Within DFT-HSE06, an interstitial vanadium atom in germanium (Ge) (at the measured lattice, charge +2, spin 3/2, about Td symmetry, nucleus: V with 10 Ge at 2.58 to 2.86 Å, part of the defect and with the most spin) is found to have a spin-up minus spin-down electron count in the atom's Voronoi cell of 2.624 electrons, an integrated s spin density inside the atomic PAW sphere of 0.021 electrons, a p contribution to the site's PAW-sphere spin magnetisation of 0.022 electrons and a d contribution to the site's PAW-sphere spin magnetisation of 2.366 electrons.